Computed values

* NiAs-type BaO: B1WC theoretical bandgap energy 3.75 eV; vs expt.: BaO (Fm-3m): band gap 4.2 eV (single crystal)
* MnPt10W (C2/m): r²SCAN-L (remark: not the ground state; doubtful) density of electronic states g(E) within roughly 0.4 eV on either side of the Fermi level 0.907 states/eV per atom